Simulation summary

When Sr₂NiZn₂As₃ in P6₃/mmc is calculated with r2SCAN, the saturation magnetization is 0.018 T and the spin polarization at the Fermi level is -59 %.
When AgAuF2 in R-3m is calculated with r2SCAN, the average volume per atom is 15 A^3/atom.
We ran r2SCAN on Mo₃S₃I in R3̄ and found that its maximum ρλ over the transport axes is 67.9 ×10⁻¹⁶ Ω m² and its transport spin polarization Pt is -3 %.
We ran r2SCAN on PtAu2Sn2Sb2 in C2/m and found that its ε2^inter(0.5 eV) is 75, its ε2^inter(0.75 eV) is 51, its ε2^inter(1 eV) is 44, its ε2^inter(1.25 eV) is 39, its ε2^inter(1.5 eV) is 32 and its ε2^inter(2 eV) is 24.
We ran r2SCAN on Ti3Co4Ga in R-3m and found that its average interband contribution to Im(ε) in the 800–2500 nm range is 18.
When Y₃PtAl₅ in P6̄2m is calculated with r2SCAN, the small-sphere absorption in water over the 400–700 nm range is 14 μm²/μm³ and the small-sphere absorption in water over the 700–1350 nm range is 4.9 μm²/μm³.
We ran r2SCAN on CaCuSi in I4₁md and found that its density of states at the Fermi energy is 0.34 per eV per atom.
We ran HSE06 on C34H26 in P-1 and found that its theoretical smallest direct gap is 3.12 eV and its theoretical band gap with SOC is 3.00 eV.
We ran r2SCAN on K₃NpF₈ in I4/mmm and found that its electron effective mass mn* (density of states) is 16 m₀, its effective density of states at the conduction band edge at 300 K is 1.6e+21 per cm³, its separation between the lowest conduction band and the next one of the same spin is 0.35 eV, its energy distance to the bottom of the conduction band of opposite spin is 1.33 eV, its density of states effective mass of holes is 27 m₀ and its effective density of states in the valence band at 300 K is 3.6e+21 per cm³.
We ran r2SCAN on La₂Cu₃Ga in Fmmm and found that its ε2^inter(3 eV) is 8.2 and its ε2^inter(5 eV) is 6.8.
We ran r2SCAN on TaMn₂Pt₃ in P4/mmm and found that its heat of formation is -0.7 eV per atom.
We ran r2SCAN on Y₂Pd₂Ag₃ in C2/m and found that its real permittivity ε′ at 633 nm is -3.0 and its imaginary relative permittivity (2nk) at 633 nm is 12.
We ran r2SCAN on Pd3Cu12Au in P4/mmm and found that its N(EF) with SOC is 0.33 per eV per atom.
When TaP2NCl12 in C2/c is calculated with r2SCAN+rVV10, the hole effective mass mh* at 7° from [001] is 6.0 m₀ and the hole mass 7° off the bc-plane normal is 39 m₀.
We ran r2SCAN on RuSn₂ in I4/mcm and found that its electric field gradient Vzz at Ru is -1.83 ×10²¹ V/m², its EFG asymmetry parameter η at the Ru site is 0.00, its magnitude of CQ(Ru) is 20.4 MHz, its frequency of the uppermost Ru NQR line is 6.11 MHz, its electric field gradient Vzz at Sn is -11.9 ×10²¹ V/m² and its EFG asymmetry parameter η at the Sn site is 0.30.
When In₃Zr₃TiS₈ in R3̄m is calculated with r2SCAN, the density of states at the Fermi energy is 0.47 per eV per atom.
When Zr₆MnBi₂ in P6̄2m is calculated with r2SCAN, the magnitude of ms(Mn) with SOC is 3.03 μB.
When chalcopyrite LiInTe₂ in I4̄2d is calculated with r2SCAN+rVV10 shifted to the HSE06 gap, the theoretical absorption onset relative to the band gap is 0.08 eV, the direct absorption edge (α = 10 μm⁻¹) is 2.85 eV, the coefficient of direct absorption for 589 nm light is 0.00 per μm and the η_max of an ideal 0.5 μm thick solar cell (direct transitions only) is 14.5 %.
We ran r2SCAN on NpOsPN in P4/nmm and found that its magnetic moment is 0.7 Bohr magnetons per atom.
When LaAg₃ in P6₃/mmc is calculated with r2SCAN, the small-sphere absorption in water over the 400–700 nm range is 32 μm²/μm³ and the small-sphere absorption in water over the 700–1350 nm range is 4.1 μm²/μm³.
When C10H17NO3S in P-1 is calculated with r2SCAN+rVV10, the average volume per atom is 8 A^3/atom.
When Hf₄CoNi₃ in Pmm2 is calculated with r2SCAN, the density of states at the Fermi energy is 0.67 per eV per atom.
When CaScZr₂N₄ in Imma is calculated with r2SCAN, the spectral reflectance R(λ) at 450 nm is 25 %, the spectral reflectance R(λ) at 550 nm is 13 %, the spectral reflectance R(λ) at 633 nm is 5 % and the spectral reflectance R(λ) at 650 nm is 3 %.
When MnRu₄Al₃ in Pmmm is calculated with r2SCAN, the electric field gradient Vzz at Mn is 0.43 ×10²¹ V/m², the EFG asymmetry parameter η at the Mn site is 0.94, the magnitude of CQ(Mn) is 3.43 MHz and the frequency of the uppermost Mn NQR line is 0.915 MHz.